DFT results

| crystal | symmetry | system | method | remark | ω_max(Γ) [1/cm] |
|---|---|---|---|---|---|
| Ti₃Si₄C₇ | R3m, #160 | -1% biaxial strain in the (10-10) plane | DFT (r2SCAN) | without LO-TO splitting | 887 |